Calculated properties

When ordered Sr0.5Ca0.5Y2S4 in R3m, #160 is calculated with r²SCAN+rVV10, the constant-volume specific heat capacity at 298 K is 0.436 J/(g K). When Ag$_{2}$In$_{2}$SeS$_{3}$ in #5 is calculated with r²SCAN+rVV10, the constant-volume specific heat capacity at 298 K is 0.300 J/(g K).